Within r2SCAN, N-site H at an a-type TED in AlN (P63mc) (Burgers vector 1/3⟨11-20⟩, line along [0001], glide plane (1-100), core structure: 4 ring, one defect per 10.0 Å of line) is found to have a nearest-neighbour distance of H in the bulk, charge state +2 of 2.02 Å and a Löwdin charge of H in the bulk, charge state +2 of -0.23 e.